DFT results

1. near-interfacial V_O in an amorphous La2O3/SiO2 bilayer, both layers amorphous, 3.1 Å from interface 1 on the amorphous La2O3 side: HISS (remark: one site in one model; one charge is only metastable; the glass itself may hold the carrier; the same calculation in HSE06 missed its lab check) trap energy ET − EV for the -1/-2 transition, with respect to the a-La2O3 valence band 5.40 eV
2. near-interfacial V_O in an amorphous La2O3/HfO2 bilayer, both layers amorphous, 5.7 Å from interface 1 in a-La2O3, coordinated by 4 La: DFT-HSE06 (remark: one site in one model; a metastable level; the glass itself may hold the carrier; a lower electronic state wasn't relaxed; the defect moves or rebonds away from this site; not converged with the cell's size; a lower structure may be missing; this method missed its lab check) trap energy ET − EV for the +2/0 transition, with respect to the a-La2O3 valence band 4.15 eV